Calculations on CaNb2O4 (Pnma) with r²SCAN yield a net moment of 0.0 μB per atom.
With r²SCAN, we obtain for CaGa$_{4}$O$_{8}$Zn (F$\bar{4}$3m, #216) a net moment of 0.0 μB per atom.
Calculations on BCsK$_{2}$S$_{5}$Sn (P$\bar{1}$, #2) with r2SCAN+rVV10 yield a bulk modulus of 15 GPa.
With HSE, we obtain for O$_{17}$Si$_{8}$ (Cmm2, #35) a calculated band gap of 3.4 eV.